RPBE run on Hf at the Σ5 (210)[001] symmetric tilt grain boundary in bcc Mo, one solute atom per 0.89 nm² (remark: the same calculation in r2SCAN missed its lab check) finished: segregation energy from a substitutional site in bulk Mo (negative if bound) (most stable site) = -0.55 eV
r2SCAN run on Cu at the coincidence boundary between Mo (110) and 3C-SiC (111) terminated by Si, solute on an Mo site 1.0 Å from the interface, one per 0.84 nm², 6:5 cell match, 19.5° rotation, SiC strain 2.3% and 0.2% (remark: not checked against measurements; an idealized interface, with no sites tried inside the SiC) finished: segregation energy from a substitutional site in bulk Mo (negative if bound) = -0.42 eV
r2SCAN run on La at the Mo(110)/α-Al2O3(0001) coincidence interface with Al-terminated α-Al2O3, solute replacing the most open Mo atom, one per 0.77 nm², 11:4 surface-cell coincidence, 7.1° rotation, strain on Al2O3 2.4% and -3.9% (remark: not checked against measurements; an idealized interface, with no sites tried inside the Al2O3; the cell's two interfaces act on each other across the thin layer; a lower, rearranged form isn't counted; the solute relaxes over 1 Å off that site) finished: segregation energy from a substitutional site in bulk Mo (negative if bound) = -2.95 eV
r2SCAN run on interfacial Ag in the Mo(110)/N-TaN(0001) coincidence interface (N-terminated TaN, WC structure type), solute replacing the most open Mo atom, one per 1.05 nm², 15:14 surface-cell coincidence, 0.4° rotation, strain on TaN 1.4% and -0.7% (remark: not checked against measurements; an idealized interface, with no sites tried inside the TaN) finished: segregation energy from a substitutional site in bulk Mo (negative if bound) = -0.34 eV
r2SCAN run on Bi segregated to the coincidence interface between Mo(110) and TiN(001), 0.84 nm² of interface per solute atom, surface cell ratio 12:10, relative rotation 26.2°, residual TiN strain -1.9% / -4.1% (remark: not checked against measurements; an idealized interface, with no sites tried inside the TiN) finished: segregation energy from a substitutional site in bulk Mo (negative if bound) (most stable site) = -1.21 eV
r2SCAN run on Pt at the Mo(110)/β-Si3N4(0001) coincidence interface, 1.05 nm² of interface per solute atom, surface cell ratio 15:2, relative rotation 19.5°, residual Si3N4 strain 3.6% / 1.5% (remark: not checked against measurements; an idealized interface, with no sites tried inside the Si3N4) finished: segregation energy from a substitutional site in bulk Mo (negative if bound) (most stable site) = -1.98 eV
rev-vdW-DF2 run on Mn impurity at the coincidence-matched Mo(110)/bilayer-graphene heterointerface, 1 solute atom/1.12 nm², supercell matching 16:22 surface cells, rotation θ = 6.2°, ε(graphene) = -0.1%, -2.6% (remark: not checked against measurements; an idealized interface, with no sites tried inside the graphene) finished: segregation energy from a substitutional site in bulk Mo (negative if bound) (most stable site) = -0.40 eV
r2SCAN run on Zn at the coincidence interface of Mo(110) with Ti(0001), substituting on the most compressed Mo site, one solute atom per 1.05 nm², matched at 15:14 surface cells, rotated by 0.4°, Ti strained by 1.4% and -0.6% (remark: not checked against measurements; an idealized interface, with no sites tried inside the Ti; the partner has distorted; may depend strongly on the coverage) finished: segregation energy from a substitutional site in bulk Mo (negative if bound) = 0.26 eV